Simulation summary

Calculations on the gas-phase dissociative ionization e⁻ + AsHEt → AsEt + H⁺ + 2 e⁻ with B2GP-PLYP-D3(BJ)//ωB97X-D3(BJ) (remark: not checked against measurements) yield a thermochemical threshold energy at 0 K of 16.40 eV.
With CCSD(T)//ωB97X-D3(BJ), we obtain for the gas-phase ion-pair dissociation e⁻ + MoHF → MoH⁺ + F⁻ + e⁻ (remark: not checked against measurements) a thermochemical threshold energy at 0 K of 9.31 eV.
With B2GP-PLYP-D3(BJ)//ωB97X-D3(BJ), we obtain for the gas-phase dissociative electron attachment e⁻ + SnH(OMe) → Sn(OMe) + H⁻ (remark: not checked against measurements) a thermochemical threshold energy at 0 K of 2.07 eV.
Calculations on the gas-phase dissociative electron attachment e⁻ + Ga(SiCl3)Cl2 → GaCl2⁻ + SiCl3 with PBE0-D3(BJ)//ωB97X-D3(BJ) (remark: not checked against measurements) yield a thermochemical threshold energy at 0 K of -0.22 eV.
Calculations on the gas-phase dissociative electron attachment e⁻ + Mg(NEtMe)(OH) → Mg(OH) + NEtMe⁻ with PBE0-D3(BJ)//ωB97X-D3(BJ) (remark: not checked against measurements) yield a thermochemical threshold energy at 0 K of 2.22 eV.
With B2GP-PLYP-D3(BJ)//ωB97X-D3(BJ), we obtain for the gas-phase EI fragmentation BF2Cl + e⁻ → [BFCl]⁺ + F + 2e⁻ (remark: not checked against measurements) a thermochemical threshold energy at 0 K of 15.01 eV.
Calculations on the process ZrCl(NH2)(g) + e⁻ → Zr(NH2)(g) + Cl⁺(g) + 2e⁻ with PBE0-D3(BJ)//ωB97X-D3(BJ) (remark: not checked against measurements; a ground state's spin is unsure) yield a thermochemical threshold energy at 0 K of 18.32 eV.
Calculations on the gas-phase dissociative electron attachment e⁻ + WPhF5 → WPhF4⁻ + F with ωB97M-V//ωB97X-D3(BJ) (remark: not checked against measurements) yield a thermochemical threshold energy at 0 K of 1.82 eV.